Calculated properties

| Formula | Space group | Method | Result |
|---|---|---|---|
| BaInAsO | Pmc21 | r2SCAN+rVV10 | mean Bader charge (Ba) 1.46 e; mean Bader charge (In) 1.14 e; mean Bader charge (As) -1.25 e; mean Bader charge (O) -1.35 e |
| Cu3Cr2O8 | P-1 | r2SCAN+U | mean Bader charge (Cu) 1.24 e; mean Bader charge (Cr) 2.12 e; mean Bader charge (O) -1.00 e |
| RbAcPd6O8 | Pm-3 | r²SCAN | mean Bader charge (Rb) 0.81 e; mean Bader charge (Pd) 0.82 e; mean Bader charge (Ac) 2.22 e; mean Bader charge (O) -1.00 e |
| C13H9ClO4 | P2_1 | r2SCAN+rVV10 | mean Bader charge (C) 0.32 e; mean Bader charge (H) 0.08 e; mean Bader charge (O) -1.18 e; mean Bader charge (Cl) -0.18 e |
| Nb2VMo3 | P4/mmm | r²SCAN | mean Bader charge (Nb) 0.55 e; mean Bader charge (V) 0.66 e; mean Bader charge (Mo) -0.59 e |
| La2NiPd | P21/m | r²SCAN | mean Bader charge (La) 1.26 e; mean Bader charge (Ni) -1.14 e; mean Bader charge (Pd) -1.39 e |
| BaNi2Rh | Pmmn | r²SCAN | mean Bader charge (Ba) 1.22 e; mean Bader charge (Ni) -0.26 e; mean Bader charge (Rh) -0.70 e |
| Ta3Nb4Mo4 | C2/m | r²SCAN | mean Bader charge (Ta) 0.15 e; mean Bader charge (Nb) 0.34 e; mean Bader charge (Mo) -0.46 e |
| Mg7Pd2In2 | Immm | r²SCAN | mean Bader charge (Mg) 1.40 e; mean Bader charge (Pd) -3.34 e; mean Bader charge (In) -1.57 e |
| Sc3Rh2Si3 | Cmcm | r²SCAN | mean Bader charge (Sc) 1.58 e; mean Bader charge (Rh) -1.44 e; mean Bader charge (Si) -0.62 e |
| Ba3Fe2O7 | I4/mmm | r2SCAN+U | mean Bader charge (Ba) 1.56 e; mean Bader charge (Fe) 1.92 e; mean Bader charge (O) -1.22 e |
| Na3NpO4(O2) | P21/c | r²SCAN | mean Bader charge (Na) 0.89 e; mean Bader charge (Np) 2.89 e; mean Bader charge (O) -0.93 e |
| Hf5ZrN5 | C2/m | r²SCAN | mean Bader charge (Hf) 1.61 e; mean Bader charge (Zr) 1.98 e; mean Bader charge (N) -2.00 e |
| Na2In2B2P4O16(OH)2 | P2_1/c | r²SCAN | mean Bader charge (Na) 0.91 e; mean Bader charge (In) 2.13 e; mean Bader charge (H) 0.62 e; mean Bader charge (B) 2.45 e; mean Bader charge (P) 3.89 e; mean Bader charge (O) -1.54 e |
| LaVSb3 | Pbcm | r2SCAN+rVV10 | mean Bader charge (La) 1.50 e; mean Bader charge (V) 0.84 e; mean Bader charge (Sb) -0.78 e |
| Cs2TcI4Br2 | C2/m | r2SCAN+rVV10 | mean Bader charge (Cs) 0.83 e; mean Bader charge (Tc) 1.18 e; mean Bader charge (I) -0.45 e; mean Bader charge (Br) -0.52 e |